First-principles data

crystal, symmetry, case, method, remark, formation energy [eV per atom], observed
WPt2Pd2, C2/m, -, GAM, doubtful: it includes the strain energy of another functional's geometry, -0.07, -
SrNiSnGe2, I4mm, -, TM, doubtful: it includes the strain energy of another functional's geometry, -0.49, -
Rh-Au-Cd-In compound RhAuCd2In2, "P4/mmm, No. 123", "(4,4) superlattice", PET-MAD-S 1.6 (machine-learned potential), -, -0.24, -
samarium scandium phosphide (SmScP2), "R-3m, No. 166", -, PET-OMat-S (machine-learned potential), -, -1.52, -
vanadium cobalt germanide (VCoGe2), "P4/nmm, No. 129", -, DFT (r2SCAN), -, -0.08, -
CrMoB3, Amm2, 1 + 1 superlattice, DFT (PBEsol), -, -0.44, -
wolframite-type MoMnO4, -, -, DFT (r2SCAN), not the ground state, -2.21, "MoMnO4 (C2/m): formation enthalpy = -2.058 eV/atom (298 K, solution calorimetry)"
Mo-V compound MoV4, "I4/m, No. 87", -, DFT (r2SCAN), -, -0.06, -
zirconium germanide (Zr2Ge), "I4/mcm, No. 140", -, PET-OMat-S (machine-learned potential), -, -0.73, -
Ta-V-Ni compound TaVNi6, "Pmm2, No. 25", "(1,1) superlattice", TM, doubtful: it includes the strain energy of another functional's geometry, -0.28, -
titanium cobalt arsenide (TiCo2As2), "P-3m1, No. 164", -, RPA@r2SCAN, -, -0.39, -
Zr4CoRh, P4/mmm, 1 + 1 superlattice, revTPSS, doubtful: it includes the strain energy of another functional's geometry, -0.35, -
Ta-Nb-Pd compound TaNbPd, "P4/nbm, No. 125", "(2,2) superlattice", TM, doubtful: it includes the strain energy of another functional's geometry, -0.07, -
W2IrRh, Pmma, 2 + 2 superlattice, AM05, -, -0.25, -
thallium indium antimonide (TlInSb4), "P6/mmm, No. 191", "(1,1) superlattice", DFT (LDA), -, 0.08, -
ordered Ta1.5Nb1.5Te, "R32, No. 155", "(1,1) superlattice", DFT (PBEsol), -, -0.11, -
Mo-Ir-Ga compound MoIr2Ga, "P4/mmm, No. 123", -, PET-OMat-S (machine-learned potential), -, -0.38, -
barium lithium oxide (BaLi2O2), "I41/amd, No. 141", -, DFT (PBEsol), -, -1.99, -
Cu-Ir-Al compound CuIrAl4, "P4/mmm, No. 123", "(1,1) superlattice", BEEF-vdW, -, -0.41, -
Sr2Ba2SeSTe2, "Pmm2, No. 25", "(1,1) superlattice", hybrid DFT (HSE06), -, -2.09, -
cobalt titanium silicide (Co2TiSi2), "I4/mmm, No. 139", -, RPA@r2SCAN, -, -0.48, -
Cd2MgCaBa2Sb2As2, "Cm, No. 8", -, DFT (r2SCAN), -, -0.96, -
ordered Ta0.5Nb0.5Mo3, "P4/mmm, No. 123", "(1,1) superlattice", DFT (LDA), doubtful: it includes the strain energy of another functional's geometry, -0.09, -
Pt6AlGa, Fm-3m, 1 + 1 superlattice, optPBE-vdW, doubtful: it includes the strain energy of another functional's geometry, -0.52, -